First-principles data

SevenNet-0 (machine-learned potential) gives MgIrGe (space group P-62m) a volume per atom of 16.2 A^3/atom.
HSE06 gives monoclinic gallium antimonate (space group #12) a volume per atom of 12.4 A^3/atom.
r²SCAN-L predicts that neutral tin on the silver site in tetragonal AgSn4Sb5 (space group #139) (50 atoms per supercell) has a mean density of states in a window of roughly ±0.4 eV centred on EF of 0.466 states/eV per atom.
HSE06 predicts that hexagonal delafossite ScCuO2 has a computed largest gap near EF of 3.691 eV and a computed ε(lowest unoccupied) − ε(highest occupied) of 3.691 eV. Measurements on ScCuO2 (phase not stated) find a band gap of 3.5 eV.
PBEsol+D3(BJ) predicts that Al substituting for B (site 1 of 2) in Ga3B4P7 (space group I-4m2) (25% Al) has a computed largest gap near EF of 0.243 eV and a computed ε(lowest unoccupied) − ε(highest occupied) of 0.243 eV.
GGA-PBEsol gives a (010) film of VHf3NbC5 (about 9 Å thick (on the ordered crystal's own axes), with W for the outermost Nb) an E_vac − EF of 3.81 eV.
PET-MAD-S 1.6 (machine-learned potential) gives tetragonal Mg5Ni(110) surface (space group #123) (slab thickness = 8.8 Å) a surface energy σ of 0.94 J m⁻².
optB88-vdW predicts that orthorhombic SrCa2Te3(010) surface (space group #71) (slab thickness = 12.8 Å) (remark: doubtful: it includes the strain energy of another functional's geometry) has a surface energy σ of 0.43 J m⁻².